| Compound | System | Method | Remark | log10 of the net rate per site in s⁻¹ at 150 °C, ignoring competing reactions | log10 of the net rate per site in s⁻¹ at 250 °C, ignoring competing reactions | log10 of the net rate per site in s⁻¹ at 350 °C, ignoring competing reactions |
|---|---|---|---|---|---|---|
| clean TiN(100) surface | reaction RuO4 → RuO3* + O* at a full inhibitor layer of methanesulfonic acid (bound by MeSO3H → CH3SO3* + ½ H2; 5.6 per nm²), less one molecule per cell,, 1.78 nm² slab cell, gas phase at 10 Pa | transition-state theory on r2SCAN+rVV10 | not checked against measurements; a higher saddle may lie on the way; no saddle was found; the product can fall back, so it assumes a further step that takes 1 s; the products lie above the transition state; with estimated vibrations | -19.9 | -16.1 | -13.5 |